Relaxed structures from a DFT study of CHOH adsorbed on Ru(0001) precovered with 1.3 chd per nm²

They can include metastable forms and reference structures, such as a clean host or a free molecule. Learned potentials proposed many of the starting structures, and made any amorphous part.

A slab (C13H18ORu100), relaxed in rev-vdW-DF2 with the first 50 atoms held:
132
Lattice="13.5531 0 0 -6.7765 11.7373 0 0 0 22.5" pbc="T T F"
Ru 0 1.565 6
Ru 2.711 1.565 6
Ru 5.421 1.565 6
Ru 8.132 1.565 6
Ru 10.842 1.565 6
Ru -1.355 3.912 6
Ru 1.355 3.912 6
Ru 4.066 3.912 6
Ru 6.777 3.912 6
Ru 9.487 3.912 6
Ru -2.711 6.26 6
Ru 0 6.26 6
Ru 2.711 6.26 6
Ru 5.421 6.26 6
Ru 8.132 6.26 6
Ru -4.066 8.607 6
Ru -1.355 8.607 6
Ru 1.355 8.607 6
Ru 4.066 8.607 6
Ru 6.776 8.607 6
Ru -5.421 10.955 6
Ru -2.711 10.955 6
Ru 0 10.955 6
Ru 2.711 10.955 6
Ru 5.421 10.955 6
Ru 1.355 0.782 8.138
Ru 4.066 0.782 8.138
Ru 6.777 0.782 8.138
Ru 9.487 0.782 8.138
Ru 12.198 0.782 8.138
Ru 0 3.13 8.138
Ru 2.711 3.13 8.138
Ru 5.421 3.13 8.138
Ru 8.132 3.13 8.138
Ru 10.843 3.13 8.138
Ru -1.355 5.477 8.138
Ru 1.355 5.477 8.138
Ru 4.066 5.477 8.138
Ru 6.777 5.477 8.138
Ru 9.487 5.477 8.138
Ru -2.711 7.825 8.138
Ru 0 7.825 8.138
Ru 2.711 7.825 8.138
Ru 5.421 7.825 8.138
Ru 8.132 7.825 8.138
Ru -4.066 10.172 8.138
Ru -1.355 10.172 8.138
Ru 1.355 10.172 8.138
Ru 4.066 10.172 8.138
Ru 6.777 10.172 8.138
Ru 9.482 3.906 10.248
Ru 0.006 1.565 10.279
Ru 2.716 1.561 10.266
Ru 5.421 1.554 10.287
Ru 8.132 1.559 10.28
Ru 10.839 1.565 10.285
Ru -1.365 3.92 10.272
Ru 1.359 3.917 10.258
Ru 4.065 3.918 10.274
Ru 6.776 3.914 10.264
Ru 5.416 6.245 10.266
Ru 8.132 6.25 10.276
Ru -2.713 6.251 10.272
Ru -0.001 6.268 10.262
Ru 2.715 6.26 10.262
Ru -4.066 8.619 10.275
Ru -1.357 8.611 10.283
Ru 1.351 8.612 10.279
Ru 4.055 8.614 10.279
Ru 6.769 8.617 10.283
Ru -5.424 10.959 10.261
Ru -2.704 10.957 10.256
Ru 0.001 10.952 10.28
Ru 2.709 10.958 10.282
Ru 5.417 10.955 10.257
Ru 4.097 0.8 12.336
Ru 6.783 0.779 12.343
Ru 9.471 0.771 12.343
Ru 12.192 0.775 12.335
Ru 0.024 3.144 12.309
Ru 5.422 3.086 12.328
Ru 8.108 3.114 12.332
Ru 2.72 3.168 12.329
Ru 1.402 5.486 12.326
Ru -2.683 7.822 12.339
Ru 0.016 7.831 12.337
Ru 2.677 7.848 12.332
Ru 5.398 7.84 12.343
Ru 8.111 7.821 12.306
Ru -1.336 10.17 12.34
Ru 1.361 10.168 12.349
Ru 4.051 10.176 12.334
Ru 1.355 0.813 12.394
Ru 10.836 3.162 12.38
Ru 4.044 5.432 12.441
Ru -1.319 5.459 12.363
Ru 6.733 5.458 12.392
Ru 9.448 5.494 12.406
Ru 6.787 10.132 12.366
Ru -4.082 10.17 12.363
C 5.43 5.737 13.961
H -2.719 7.647 14.331
H 12.49 0.617 14.362
C 7.454 9.827 14.429
C -4.684 10.303 14.441
C 2.251 0.004 14.483
C 11.075 3.887 14.452
C 9.741 4.448 14.506
C -1.371 4.882 14.463
O 5.437 7.138 14.457
C 1.132 0.897 14.574
C 9.508 5.864 14.573
H 3.25 0.406 14.709
H -0.406 4.41 14.721
H 7.39 8.749 14.674
H 8.909 3.775 14.753
H 5.399 5.068 14.838
H 4.551 7.328 14.837
H 1.385 1.917 14.883
H 8.498 6.144 14.888
H 11.221 2.922 14.961
H -3.928 9.721 14.987
C -0.207 0.388 15.08
C -2.946 6.792 15.054
C -1.638 6.075 15.382
H -0.795 6.783 15.358
H 5.524 10.242 15.366
C 6.557 10.626 15.381
H -3.308 7.356 15.934
H -0.501 0.966 15.976
H -1.714 5.692 16.421
H 6.944 10.481 16.411

A slab (C13H18ORu100), relaxed in rev-vdW-DF2 with the first 50 atoms held:
132
Lattice="13.5531 0 0 -6.7765 11.7373 0 0 0 22.5" pbc="T T F"
Ru 0 1.565 6
Ru 2.711 1.565 6
Ru 5.421 1.565 6
Ru 8.132 1.565 6
Ru 10.842 1.565 6
Ru -1.355 3.912 6
Ru 1.355 3.912 6
Ru 4.066 3.912 6
Ru 6.777 3.912 6
Ru 9.487 3.912 6
Ru -2.711 6.26 6
Ru 0 6.26 6
Ru 2.711 6.26 6
Ru 5.421 6.26 6
Ru 8.132 6.26 6
Ru -4.066 8.607 6
Ru -1.355 8.607 6
Ru 1.355 8.607 6
Ru 4.066 8.607 6
Ru 6.776 8.607 6
Ru -5.421 10.955 6
Ru -2.711 10.955 6
Ru 0 10.955 6
Ru 2.711 10.955 6
Ru 5.421 10.955 6
Ru 1.355 0.782 8.138
Ru 4.066 0.782 8.138
Ru 6.777 0.782 8.138
Ru 9.487 0.782 8.138
Ru 12.198 0.782 8.138
Ru 0 3.13 8.138
Ru 2.711 3.13 8.138
Ru 5.421 3.13 8.138
Ru 8.132 3.13 8.138
Ru 10.843 3.13 8.138
Ru -1.355 5.477 8.138
Ru 1.355 5.477 8.138
Ru 4.066 5.477 8.138
Ru 6.777 5.477 8.138
Ru 9.487 5.477 8.138
Ru -2.711 7.825 8.138
Ru 0 7.825 8.138
Ru 2.711 7.825 8.138
Ru 5.421 7.825 8.138
Ru 8.132 7.825 8.138
Ru -4.066 10.172 8.138
Ru -1.355 10.172 8.138
Ru 1.355 10.172 8.138
Ru 4.066 10.172 8.138
Ru 6.777 10.172 8.138
Ru 5.416 10.961 10.243
Ru 0.017 1.561 10.279
Ru 2.705 1.559 10.274
Ru 5.423 1.559 10.276
Ru 8.137 1.566 10.28
Ru 10.832 1.567 10.278
Ru -1.355 3.91 10.262
Ru 1.352 3.918 10.256
Ru 4.07 3.92 10.273
Ru 6.784 3.918 10.255
Ru 9.496 3.919 10.258
Ru -2.707 6.25 10.283
Ru 5.416 6.246 10.267
Ru -0.009 6.259 10.282
Ru 2.713 6.257 10.263
Ru 8.134 6.26 10.263
Ru -4.07 8.618 10.275
Ru -1.348 8.609 10.278
Ru 1.347 8.606 10.281
Ru 4.061 8.612 10.277
Ru 6.775 8.619 10.297
Ru -5.419 10.949 10.262
Ru -2.708 10.957 10.27
Ru 0.002 10.956 10.273
Ru 2.712 10.958 10.279
Ru 4.117 0.811 12.321
Ru 6.791 0.78 12.341
Ru 9.459 0.792 12.334
Ru 12.173 0.795 12.324
Ru 0.051 3.135 12.314
Ru 5.434 3.091 12.322
Ru 8.118 3.121 12.325
Ru 10.852 3.12 12.345
Ru 2.723 3.159 12.329
Ru 1.4 5.474 12.335
Ru 0.029 7.838 12.338
Ru 2.68 7.844 12.329
Ru 5.403 7.824 12.337
Ru 8.125 7.817 12.307
Ru -2.692 7.859 12.333
Ru -1.333 10.195 12.331
Ru 1.363 10.169 12.342
Ru 4.039 10.171 12.323
Ru 1.404 0.798 12.434
Ru 4.05 5.435 12.44
Ru -1.326 5.463 12.424
Ru 6.739 5.456 12.394
Ru -4.019 10.188 12.35
Ru 6.75 10.157 12.443
Ru 9.443 5.531 12.46
C 5.437 5.736 13.96
H 11.924 0.943 14.206
H -2.686 8.168 14.205
C -5.062 11.16 14.336
C -2.482 4.507 14.36
H 11.231 3.41 14.492
C 9.71 4.982 14.533
O 5.445 7.144 14.464
C 7.422 10.176 14.499
C 6.063 10.62 14.545
H -4.017 10.795 14.479
C 1.46 0.818 14.609
C -1.362 5.387 14.598
C 9.463 6.393 14.552
H 5.411 5.069 14.84
H 4.547 7.322 14.82
C 12.534 0.314 14.95
H 2.33 1.412 14.909
H 8.944 4.272 14.859
H -0.427 4.895 14.892
H 8.463 6.691 14.888
C -2.965 7.333 14.949
H 7.681 9.174 14.854
H 5.331 9.883 14.886
H -0.834 7.346 15.348
C 0.203 1.121 15.395
H -0.022 2.201 15.351
C -1.677 6.637 15.393
H 11.781 0.286 15.759
H -3.336 7.99 15.759
H 0.403 0.884 16.46
H -1.794 6.342 16.457

A slab (C13H18ORu100), relaxed in rev-vdW-DF2 with the first 50 atoms held:
132
Lattice="13.5531 0 0 -6.7765 11.7373 0 0 0 22.5" pbc="T T F"
Ru 0 1.565 6
Ru 2.711 1.565 6
Ru 5.421 1.565 6
Ru 8.132 1.565 6
Ru 10.842 1.565 6
Ru -1.355 3.912 6
Ru 1.355 3.912 6
Ru 4.066 3.912 6
Ru 6.777 3.912 6
Ru 9.487 3.912 6
Ru -2.711 6.26 6
Ru 0 6.26 6
Ru 2.711 6.26 6
Ru 5.421 6.26 6
Ru 8.132 6.26 6
Ru -4.066 8.607 6
Ru -1.355 8.607 6
Ru 1.355 8.607 6
Ru 4.066 8.607 6
Ru 6.776 8.607 6
Ru -5.421 10.955 6
Ru -2.711 10.955 6
Ru 0 10.955 6
Ru 2.711 10.955 6
Ru 5.421 10.955 6
Ru 1.355 0.782 8.138
Ru 4.066 0.782 8.138
Ru 6.777 0.782 8.138
Ru 9.487 0.782 8.138
Ru 12.198 0.782 8.138
Ru 0 3.13 8.138
Ru 2.711 3.13 8.138
Ru 5.421 3.13 8.138
Ru 8.132 3.13 8.138
Ru 10.843 3.13 8.138
Ru -1.355 5.477 8.138
Ru 1.355 5.477 8.138
Ru 4.066 5.477 8.138
Ru 6.777 5.477 8.138
Ru 9.487 5.477 8.138
Ru -2.711 7.825 8.138
Ru 0 7.825 8.138
Ru 2.711 7.825 8.138
Ru 5.421 7.825 8.138
Ru 8.132 7.825 8.138
Ru -4.066 10.172 8.138
Ru -1.355 10.172 8.138
Ru 1.355 10.172 8.138
Ru 4.066 10.172 8.138
Ru 6.777 10.172 8.138
Ru 0.011 10.96 10.242
Ru 0.017 1.564 10.274
Ru 2.701 1.569 10.274
Ru 5.424 1.558 10.277
Ru 8.133 1.559 10.283
Ru 10.837 1.564 10.266
Ru -1.352 3.911 10.262
Ru 1.352 3.916 10.259
Ru 4.067 3.921 10.275
Ru 6.782 3.92 10.256
Ru 9.499 3.92 10.257
Ru -2.712 6.25 10.295
Ru -0.007 6.255 10.283
Ru 2.714 6.258 10.276
Ru 5.413 6.259 10.279
Ru 8.136 6.259 10.285
Ru -4.074 8.617 10.269
Ru -1.345 8.606 10.284
Ru 1.341 8.61 10.284
Ru 4.067 8.612 10.262
Ru 6.772 8.617 10.288
Ru -5.426 10.951 10.258
Ru -2.711 10.96 10.271
Ru 2.704 10.957 10.281
Ru 5.426 10.951 10.251
Ru 9.503 0.813 12.331
Ru 12.174 0.78 12.314
Ru 4.076 0.855 12.316
Ru 0.05 3.132 12.31
Ru 5.438 3.13 12.336
Ru 8.116 3.111 12.324
Ru 10.845 3.119 12.336
Ru 2.741 3.153 12.331
Ru 1.38 5.485 12.336
Ru 4.059 5.477 12.346
Ru 6.738 5.477 12.33
Ru 0.034 7.787 12.341
Ru 2.71 7.83 12.339
Ru 5.407 7.802 12.331
Ru 8.094 7.805 12.318
Ru -2.692 7.852 12.337
Ru -4.044 10.194 12.34
Ru 4.036 10.157 12.323
Ru 6.787 0.852 12.416
Ru -1.326 5.46 12.436
Ru 1.417 10.145 12.418
Ru -1.366 10.174 12.412
Ru 1.405 0.807 12.457
Ru 9.45 5.534 12.478
Ru 6.754 10.155 12.464
H -2.65 9.611 13.492
C -0.011 10.949 13.639
H 11.795 0.836 14.178
C -2.454 4.366 14.338
H -2.816 7.932 14.343
C -5.036 11.385 14.423
H 11.304 3.273 14.451
C 9.719 4.782 14.52
C 7.522 10.313 14.525
C 1.344 1.016 14.634
C -1.367 5.282 14.614
C 9.419 6.17 14.641
C 6.13 10.631 14.572
H -3.992 11.117 14.638
H 8.979 4.018 14.782
C 12.469 0.299 14.942
H 2.144 1.698 14.939
H -0.414 4.809 14.881
H 7.863 9.337 14.882
H 5.467 9.836 14.924
H 8.405 6.415 14.97
O 0.025 10.969 14.995
C -3.048 7.126 15.096
H -0.279 2.286 15.289
H 0.824 11.463 15.276
C 0.044 1.234 15.375
C -1.729 6.463 15.489
H -0.92 7.211 15.487
H 11.714 0.222 15.747
H -3.433 7.737 15.934
H 0.247 1.06 16.451
H -1.818 6.09 16.53

A slab (C13H18ORu100), relaxed in rev-vdW-DF2 with the first 50 atoms held:
132
Lattice="13.5531 0 0 -6.7765 11.7373 0 0 0 22.5" pbc="T T F"
Ru 0 1.565 6
Ru 2.711 1.565 6
Ru 5.421 1.565 6
Ru 8.132 1.565 6
Ru 10.842 1.565 6
Ru -1.355 3.912 6
Ru 1.355 3.912 6
Ru 4.066 3.912 6
Ru 6.777 3.912 6
Ru 9.487 3.912 6
Ru -2.711 6.26 6
Ru 0 6.26 6
Ru 2.711 6.26 6
Ru 5.421 6.26 6
Ru 8.132 6.26 6
Ru -4.066 8.607 6
Ru -1.355 8.607 6
Ru 1.355 8.607 6
Ru 4.066 8.607 6
Ru 6.776 8.607 6
Ru -5.421 10.955 6
Ru -2.711 10.955 6
Ru 0 10.955 6
Ru 2.711 10.955 6
Ru 5.421 10.955 6
Ru 1.355 0.782 8.138
Ru 4.066 0.782 8.138
Ru 6.777 0.782 8.138
Ru 9.487 0.782 8.138
Ru 12.198 0.782 8.138
Ru 0 3.13 8.138
Ru 2.711 3.13 8.138
Ru 5.421 3.13 8.138
Ru 8.132 3.13 8.138
Ru 10.843 3.13 8.138
Ru -1.355 5.477 8.138
Ru 1.355 5.477 8.138
Ru 4.066 5.477 8.138
Ru 6.777 5.477 8.138
Ru 9.487 5.477 8.138
Ru -2.711 7.825 8.138
Ru 0 7.825 8.138
Ru 2.711 7.825 8.138
Ru 5.421 7.825 8.138
Ru 8.132 7.825 8.138
Ru -4.066 10.172 8.138
Ru -1.355 10.172 8.138
Ru 1.355 10.172 8.138
Ru 4.066 10.172 8.138
Ru 6.777 10.172 8.138
Ru 10.837 1.563 10.247
Ru 5.424 6.266 10.247
Ru 0.004 1.556 10.262
Ru 2.71 1.565 10.265
Ru 5.421 1.56 10.269
Ru 8.137 1.558 10.268
Ru -1.335 3.908 10.277
Ru 1.352 3.91 10.267
Ru 4.075 3.922 10.277
Ru 6.781 3.918 10.274
Ru 9.48 3.92 10.284
Ru -2.708 6.256 10.26
Ru -0.009 6.263 10.256
Ru 2.719 6.267 10.279
Ru 8.139 6.272 10.271
Ru -4.058 8.604 10.286
Ru -1.36 8.607 10.277
Ru 1.348 8.61 10.275
Ru 4.06 8.601 10.277
Ru 6.781 8.6 10.295
Ru -5.427 10.966 10.273
Ru -2.701 10.956 10.275
Ru -0.004 10.954 10.278
Ru 2.711 10.964 10.264
Ru 5.421 10.962 10.282
Ru 1.4 0.81 12.349
Ru 4.086 0.817 12.325
Ru 6.776 0.792 12.337
Ru 9.461 0.77 12.323
Ru 5.424 3.079 12.334
Ru 8.112 3.126 12.345
Ru 10.829 3.133 12.324
Ru 2.767 3.165 12.319
Ru -1.312 5.484 12.314
Ru 1.379 5.501 12.329
Ru 9.516 5.473 12.349
Ru 0.026 7.816 12.331
Ru 2.668 7.854 12.341
Ru 4.059 10.137 12.33
Ru 6.731 10.149 12.319
Ru -4.05 10.218 12.335
Ru -1.317 10.194 12.332
Ru 1.362 10.173 12.336
Ru 0.049 3.15 12.432
Ru 4.013 5.452 12.41
Ru 6.786 5.457 12.412
Ru -2.675 7.817 12.444
Ru 5.394 7.874 12.405
Ru 12.162 0.757 12.451
Ru 8.156 7.915 12.473
H 8.082 4.654 13.461
C 5.41 6.239 13.636
H -3.99 10.678 14.148
H 10.582 3.323 14.194
C 0.372 1.805 14.338
C -3.635 6.992 14.444
C 12.857 0.821 14.505
H 1.416 1.444 14.491
C 11.497 1.259 14.554
C 0.112 3.202 14.604
H 10.111 5.919 14.613
C 8.541 7.437 14.573
C -2.553 7.922 14.622
C 8.246 8.832 14.559
H 10.765 0.523 14.899
C 11.189 2.693 14.942
H 0.98 3.8 14.902
H 7.794 6.723 14.922
H -1.589 7.488 14.912
H 7.24 9.104 14.897
C -4.218 9.828 14.905
H 6.347 11.563 14.872
O 5.408 6.29 14.998
H -2.077 9.944 15.227
H -1.372 4.584 15.34
H 4.528 6.607 15.294
C -2.89 9.208 15.345
C -1.146 3.505 15.387
H 10.429 2.673 15.745
H -4.606 10.49 15.702
H -2.956 8.977 16.428
H -0.948 3.272 16.454
